First-principles data

## Mg2Cr3VS8 (R-3m), at 600 K
r2SCAN results
frequency below which heat is carried (50%): 54 cm-1
frequency below which heat is carried (90%): 173 cm-1

## Ag1 Au4 Mg2 Zn1 (P4/mmm)
PBEsol with spin–orbit coupling results
plasma energy (a): 7.9 eV
plasma energy (c): 7.5 eV

## In1 S4 Sc8 (I4/m)
r2SCAN results
nearest neighbours (Sc–S): 2.49 Å
nearest neighbours (Sc–In): 3.16 Å

## Au1 La1 S1 Se2 Sr1 (Cmcm)
HSE06 results
electronic permittivity: 6.83
refractive index: 2.61
birefringence: 0.113
reflectance below the gap: 0.199
electronic polarisability: 24.3 Å³ per formula unit